Simulation summary

CdSbSe2Cl [C2/m] was studied in HSE06 hybrid DFT, where its incompressibility equals 23 GPa.

AlCr2LuO6 [R3, #146] (in the unit cell of ScCr2AlO6) was studied in HSE06 hybrid DFT, where its elastic stiffness constant C44 equals 132.8 GPa, its maximum local spin moment equals 2.584 μ_B, its ν (Hill average) equals 0.307, its longitudinal wave speed cL in a polycrystal equals 7.726 km/s, its polycrystalline shear wave velocity equals 4.077 km/s and its θD from elastic constants equals 633.7 K.

Within MACE-MPA-0 (machine-learned potential), Ba2BiTaO6 [C2/m] is found to have a cell volume per atom of 16.3 Å³/atom.

strontium lanthanum gallate (SrLaGaO4) [I4mm, #107] (in the unit cell of SrLaAlO4) was studied in WC, where its theoretical VBM–CBM gap equals 3.20 eV.

4H-tin disulfide [P6_3mc, #186] (at 4 GPa) was studied in DD-RSH-CAM, where its theoretical Eg^dir equals 2.365 eV and its median optical transition energy E_med equals 6.487 eV. Experiment gives SnS2 (CdI2 type (C6), P-3m1) at ambient pressure a smallest direct gap of 2.88 eV (direct transition, optical absorption).

IrLaCa2 [Cmcm, #63] was studied in DFT (PBEsol), where its a equals 3.977 Å, its unit cell dimension b equals 12.82 Å, its c lattice constant equals 9.443 Å, its crystal density equals 5.676 g/cm^3 and its ⟨dNN⟩ equals 2.872 Å.

Within SevenNet-l3i5 (machine-learned potential), TiSnPb2O6 [Fm-3m, #225] (+0.75% isotropic strain within the (001) plane) is found to have an E(ε) − E(0) of 1.257 meV/atom and a mean in-plane stress (negative in compression) of 1.994 GPa.

Within SevenNet-0 (machine-learned potential), Bi4Sc5Te [I4/mmm, #139] is found to have a wavenumber of the lowest-lying optical phonon at the Brillouin zone centre (negative if imaginary) of 20.35 1/cm.